bare W(110), reaction Mo(C6H6)2 → C12H11Mo* + H* (by C-H scission) at a full inhibitor layer of aniline (bound by aniline → C6H6N* + ½ H2; 2.7 per nm²), 1.48 nm² cell by rev-vdW-DF2//r2SCAN+rVV10 (remark: not checked against measurements; a structure isn't fully relaxed; the inhibitors move aside, over an unknown barrier) -> ETS relative to the separated reactants 0.71 eV, change in transition-state energy on inhibition, inhibited minus uninhibited, most favourable site on each surface 3.90 eV, reaction energy with the products still adsorbed, referenced to the separated reactants -0.30 eV
OH-terminated amorphous HfO2 (6.7 OH nm⁻²), reaction O-H* + Hf(MeCp)2Me(OMe) → O-Hf(MeCp)2(OMe)* + CH4 (Hf(MeCp)2Me(OMe) = methoxo(methyl)bis(methylcyclopentadienyl)hafnium) at a full inhibitor layer of ethanol (bound by EtOH + OH* → C2H5O* + H2O; 5.9 per nm²), less one molecule per cell,, 1.19 nm² cell, gas at 10 Pa by transition-state theory on r2SCAN+rVV10 (remark: not checked against measurements; a spectator ligand has slipped on or left its metal; one patch of a glass that a learned potential made; with estimated vibrations) -> lg(r_net / s⁻¹) per site, competing pathways excluded, T = 150 °C -23.7, lg(r_net / s⁻¹) per site, competing pathways excluded, T = 250 °C -20.1, lg(r_net / s⁻¹) per site, competing pathways excluded, T = 350 °C -17.6